First-principles data

Within SevenNet-0 (machine-learned potential), the (100) face of ordered Zr0.25Ti0.75N (No. 139) (4.3 Å slab) is found to have a surface energy per unit area of 1.3 J m⁻².
The (11-20) face of YScCSe (No. 160) (5.4 Å slab) was studied in r²SCAN, where its surface energy per unit area equals 1.5 J m⁻².
Within PET-OMat-S (machine-learned potential), the (11-20) surface of Zr4GaPN2 (P-6m2) (5.0 Å film) is found to have a surface energy per unit area of 1.7 J m⁻².
The (010) face of TiPtSi2 (No. 31) (16.7 Å slab) was studied in r²SCAN, where its surface energy per unit area equals 1.6 J m⁻².
The (110) face of Sc5CoAg4 (No. 123) (6.9 Å slab) was studied in BEEF-vdW (remark: doubtful: it includes the strain energy of another functional's geometry), where its surface energy per unit area equals 1.2 J m⁻².
The (11-20) face of ScTlGeBr6 (No. 149) (14.0 Å slab) was studied in r²SCAN, where its surface energy per unit area equals 0.1 J m⁻².
Within HSE06, the (10-10) surface of BaSr2Ag6 (P6/mmm) (21.4 Å film) (remark: doubtful: it includes the strain energy of another functional's geometry) is found to have a surface energy per unit area of 0.6 J m⁻².
The (11-20) face of TaMo5 (No. 164) (6.7 Å slab) was studied in PET-MAD-S 1.6 (machine-learned potential), where its surface energy per unit area equals 3.0 J m⁻².